a vacuum-separated Hf0.5Zr0.5O2 (101) slab containing 5 cation planes and constructed from the tetragonal structure (space group P42/nmc) (indexing cell: 3.6 × 3.6 × 5.2 Å, cation order: alternating Hf/Zr planes, HF coverage: 4 per 45 Å² cell on each face) was studied in r2SCAN+rVV10 (remark: not checked against measurements; it may have no barrier to the lower form; sensitive to the arrangement of H; only metastable), where its abs. face-to-face vacuum-level offset equals 0.03 eV and its IP − IP_bare (each from the bulk valence band edge and averaged over both faces) equals -0.34 eV.
an unsupported (001) thin film of brookite-phase TiO2 with 6 cation layers (HF adsorbed on both surfaces at 2 per 50 Å² each, indexed to lattice parameters 9.2, 5.4 and 5.1 Å) was studied in r2SCAN on r2SCAN+rVV10 geometries (remark: not checked against measurements; sensitive to the arrangement of H), where its abs. face-to-face vacuum-level offset equals 0.00 eV.
a free-standing (100) film of 8 cation layers cut from rock salt (Fm-3m) MgO (2×2 cell, with 2 × (O replaced by NH) on each face per 35 Å² cell) was studied in r2SCAN on r2SCAN+rVV10 geometries (remark: not checked against measurements; sensitive to the arrangement of H), where its abs. face-to-face vacuum-level offset equals 0.00 eV.
Within LDA on r2SCAN+rVV10 geometries, a free-standing (111) film of 5 cation layers cut from cubic P-43m ZrO2 (with 2 × (O replaced by NH) on each face per 45 Å² cell) (remark: not checked against measurements; the film left that phase as it relaxed, and what it became depends on the search; sensitive to the arrangement of H) is found to have an abs. face-to-face vacuum-level offset of 0.00 eV.
Within PBEsol on r2SCAN+rVV10 geometries, an M-phase (P21/c) HfO2 (111) film with 5 layers of metal ions and vacuum on both sides (6 H2O(ads) per side per cell, cell area 49 Å²) (remark: not checked against measurements; some molecules are loosely bound and turn easily; sensitive to the arrangement of H) is found to have an abs. face-to-face vacuum-level offset of 0.01 eV.
a free-standing (01-11) film of 6 cation layers cut from hexagonal (P-3m1) La2O3 (Miller indices referred to a 3.9 × 3.9 × 6.1 Å cell, 2×1 surface cell, 3 H2O adsorbed per 55 Å² cell on each surface) was studied in r2SCAN on r2SCAN+rVV10 geometries (remark: not checked against measurements; sensitive to the arrangement of H), where its abs. face-to-face vacuum-level offset equals 0.00 eV.
Within r2SCAN on r2SCAN+rVV10 geometries, a free-standing α-Al2O3(10-10) thin film (corundum, R-3c, 12 cation layers) (H2O adsorbed on both surfaces at 3 per 62 Å² each, indexed to lattice parameters 4.8, 4.8 and 13.0 Å) (remark: not checked against measurements; sensitive to the arrangement of H) is found to have an abs. face-to-face vacuum-level offset of 0.00 eV.